Simulation summary

compound  case  theory  remark  result
H-saturated Si(100)-2×1 (two H per dimer, one on each Si)  band of the Si-H stretch of SiH bonded to three Si (3 modes per cell) at the reacting site after the step Si-H* + SiCl4 → Si-SiCl3* + HCl, cell covering 1.2 square nanometres  r²SCAN+rVV10  not checked against measurements; this method's intensities are noisy on Si and Ge, and weak ones by twofold or more; the product may have lower forms  surface-normal component of the infrared intensity per cell 28 km/mol
α-cristobalite SiO2(101) with 4.9 single silanols per nm²  band of the bend of OH bonded to Si (the 3rd highest in wavenumber of 3 such; 3 modes per cell) at the reacting site before the step Hf-O-H* + ZrCl4 → Hf-O-ZrCl3* + HCl (earlier: HfCl4 binds at O-H and loses Cl as HCl, then H2O replaces the grafted group's Cl with OH, releasing HCl (three times)), 1.6 nm² cell  DFT-PBEsol  not checked against measurements; less sure, as it couples to atoms that were held; rough, from few k-points  per-cell infrared absorption intensity summed over x and y in the surface plane 91 km/mol